Relaxed structures from a DFT study of the aqueous cleavage of the Hf-O bond of HfF3-OSi(OH)3 (a cluster model of a silicate of Hf) by HCl; 3 further explicit waters, its parts already together

They can include metastable forms and fragments. Learned potentials proposed many of the starting structures.

The reactants' complex (1 Cl, 3 F, 10 H, 1 Hf, 7 O and 1 Si atoms, singlet), relaxed in B3LYP-D4 in a continuum of water:
23
pbc="F F F"
O -2.342 -0.065 1.603
Si -1.174 1.055 1.563
O -1.945 2.47 1.337
O -0.252 1.14 2.896
O -0.137 0.707 0.283
Hf 1.99 -0.085 0.005
F 3.619 -1.133 -0.224
F 2.766 1.685 -0.309
F 2.049 0.038 1.981
Cl -2.062 -2.472 -0.306
O 1.451 -0.121 -2.167
O 0.909 -2.018 0.042
O -1.221 0.008 -1.979
H -2.267 -0.885 1.051
H -1.456 3.297 1.473
H 0.63 0.718 2.862
H -0.631 0.588 -0.595
H 0.475 -0.117 -2.357
H 1.864 0.524 -2.766
H 1.351 -2.855 -0.176
H -0.078 -2.164 -0.062
H -1.658 -0.824 -1.674
H -1.882 0.51 -2.481

The reactants' complex (1 Cl, 3 F, 10 H, 1 Hf, 7 O and 1 Si atoms, singlet), relaxed in B3LYP-D4 in a continuum of water:
23
pbc="F F F"
O 0.47 -0.848 2.512
Si 0.205 0.764 2.164
O 1.01 1.728 3.206
O -1.358 1.155 2.419
O 0.663 0.902 0.629
Hf 0.97 0.64 -1.323
F 2.937 0.486 -1.269
F 0.985 2.508 -1.985
F 0.762 -1.403 -1.318
Cl -3.036 -0.749 0.511
O -0.52 -2.36 0.66
O 0.881 0.198 -3.554
O -1.278 0.708 -1.545
H 0.318 -1.161 3.418
H 1.979 1.704 3.217
H -2.011 0.642 1.891
H -0.071 -1.879 1.442
H -0.01 -2.073 -0.166
H -1.439 -1.93 0.587
H 0.949 -0.692 -3.936
H 1.139 0.832 -4.243
H -1.872 0.243 -0.894
H -1.672 0.586 -2.424
